Calculated properties

At the PBEsol level, LaScInN3 in P2/m shows a lowest ω_opt(Γ) (< 0 if imaginary) of -274.8 cm-1.

At the CHGNet 0.3.0 (machine-learned potential) level, VPt in P21/m shows a lowest ω_opt(Γ) (< 0 if imaginary) of 41.25 cm-1.

At the HSE06 level, Ca2HgGe in Fm-3m shows a lowest ω_opt(Γ) (< 0 if imaginary) of 60.77 cm-1.

According to PBEsol, AgBiO2 in P21/m has a lowest ω_opt(Γ) (< 0 if imaginary) of 62.47 cm-1, an ε∞ (isotropic average) of 6.632 and a n∞ (orientational average) of 2.575.